tetragonal Co4Cu2Ni3Pt3 (No. 139) by PBEsol → average volume per atom 12 Å3/atom